Q: What does RPBE give for Ag$_2$CuAl intermetallic [P3m1, #156]?
A: The calculated band gap is 0.00 eV.